Simulation summary

- Mg<sub>5</sub>ZnCdSe<sub>7</sub> (magnesium zinc cadmium selenide) [Imm2]: GGA-PBEsol energy of mixing from Mg5Zn2Se7 and Mg5Cd2Se7 in the Immm structure -0.291 meV/atom
- beta-HgS, (110) surface plane, slab thickness = 16.7 Å: r²SCAN electron affinity 5.23 eV